DFT results

We ran r2SCAN+SOC on neutral antisite Mg on the Pt sublattice (MgPt) (site 3 of 5) in tetragonal AgMg3Pt12 [P4/mmm] (32-atom cell) and found that its density of electronic states g(E) within roughly 0.4 eV on either side of the Fermi level is 0.711 states/eV per atom.

We ran DFT (LDA) on monoclinic S4SnTa [C2/m] and found that its density of electronic states g(E) within roughly 0.4 eV on either side of the Fermi level is 0.334 states/eV per atom.

We ran DFT-PBEsol on orthorhombic Co3GaHf3 [Cmcm] and found that its density of electronic states g(E) within roughly 0.4 eV on either side of the Fermi level is 0.815 states/eV per atom.

We ran DFT-r2SCAN on W replacing Mo (WMo) (8-fold site) in monoclinic Mo3Nb4Ru7 [P2/m] (1 in 6) and found that its density of electronic states g(E) within roughly 0.4 eV on either side of the Fermi level is 0.611 states/eV per atom.

We ran DFT-HSE06 on monoclinic Ba4Cd4Pd5Rh3 [Cm] and found that its density of electronic states g(E) within roughly 0.4 eV on either side of the Fermi level is 0.405 states/eV per atom.

We ran r2SCAN+D3(BJ)-ATM on a neutral vacancy on the Sb sublattice (VSb) in tetragonal Pt5SbSn [P4/mmm] (28-atom cell) (remark: doubtful: the average over energy may be far from the value at the Fermi level itself, and can even change the other way) and found that its density of electronic states g(E) within roughly 0.4 eV on either side of the Fermi level is 0.356 states/eV per atom.

When a neutral Mg vacancy (next to 10 Mg and 2 Y) in Mg5Y [R32] (24-atom cell) is calculated with revTPSS, the density of electronic states g(E) within roughly 0.4 eV on either side of the Fermi level is 0.642 states/eV per atom.

When CsCl-type RhIn [Pm-3m] is calculated with BLYP, the density of electronic states g(E) within roughly 0.4 eV on either side of the Fermi level is 0.512 states/eV per atom.

When orthorhombic La3OZn [Imma] is calculated with DFT (LDA), the density of electronic states g(E) within roughly 0.4 eV on either side of the Fermi level is 0.684 states/eV per atom.

When orthorhombic AgCuRu6Ti8 [Fmm2] is calculated with DFT-PBEsol, the density of electronic states g(E) within roughly 0.4 eV on either side of the Fermi level is 0.635 states/eV per atom and the mixing energy relative to Ti4Ru3Cu and Ti4Ru3Ag in the Fmmm structure is 0.013 meV/atom.

We ran r2SCAN+SOC on a neutral vacancy on the Pt sublattice (VPt) in tetragonal AuCu9Pt2 [P4/mmm] (48-atom cell) and found that its density of electronic states g(E) within roughly 0.4 eV on either side of the Fermi level is 0.327 states/eV per atom.

When Sb replacing Sn (SbSn) (5-fold site) in orthorhombic Ba2BiPd4Sn3 [C222] (1 in 9) is calculated with DFT-HSE06, the density of electronic states g(E) within roughly 0.4 eV on either side of the Fermi level is 0.417 states/eV per atom.

We ran r2SCAN+rVV10 on cubic Mg4N4V [P-43m] and found that its density of electronic states g(E) within roughly 0.4 eV on either side of the Fermi level is 0.252 states/eV per atom, its spin polarisation near the Fermi level is 99.99 % and its maximum local spin moment is 1.145 μ_B.

We ran DFT-PBEsol on P substituting for As in CaNi2SiAs [I4mm] (1 in 5) and found that its density of electronic states g(E) within roughly 0.4 eV on either side of the Fermi level is 0.608 states/eV per atom.

When rhombohedral Ca2GaMg3 [R-3m] is calculated with OFR2, the density of electronic states g(E) within roughly 0.4 eV on either side of the Fermi level is 0.601 states/eV per atom.

We ran DFT-r2SCAN on hexagonal N2NbY [P63/mmc] (remark: doubtful: the average over energy may be far from the value at the Fermi level itself, and can even change the other way) and found that its density of electronic states g(E) within roughly 0.4 eV on either side of the Fermi level is 0.022 states/eV per atom.

When orthorhombic Ca3Zn [Cmcm] is calculated with optB88-vdW, the density of electronic states g(E) within roughly 0.4 eV on either side of the Fermi level is 1.112 states/eV per atom.

When LaNiGa3 [I4mm] is calculated with DFT-r2SCAN, the density of electronic states g(E) within roughly 0.4 eV on either side of the Fermi level is 0.468 states/eV per atom.

We ran TM on a neutral vacancy on the Pt sublattice (VPt) in cubic CuPtSb [F-43m] (24-atom cell) and found that its density of electronic states g(E) within roughly 0.4 eV on either side of the Fermi level is 0.495 states/eV per atom.

When a neutral Nb-on-Ga antisite in Nb2MoGa2 [P4/mbm] (30-atom cell) is calculated with DFT-PBEsol, the density of electronic states g(E) within roughly 0.4 eV on either side of the Fermi level is 0.531 states/eV per atom.

When trigonal Cs2F6Mo [P-3m1] is calculated with DFT-PBEsol, the density of electronic states g(E) within roughly 0.4 eV on either side of the Fermi level is 0.464 states/eV per atom, the spin polarisation near the Fermi level is 100 % and the maximum local spin moment is 1.227 μ_B.

When monoclinic Cu5Ru [C2/m] is calculated with vdW-DF3-opt1, the density of electronic states g(E) within roughly 0.4 eV on either side of the Fermi level is 0.531 states/eV per atom.

We ran MS1 on orthorhombic MoNbS8W2 [Pmm2] and found that its density of electronic states g(E) within roughly 0.4 eV on either side of the Fermi level is 0.270 states/eV per atom.

When monoclinic ordered MgGeSe1.5Te1.5 [Cm] is calculated with WC, the density of electronic states g(E) within roughly 0.4 eV on either side of the Fermi level is 0.185 states/eV per atom.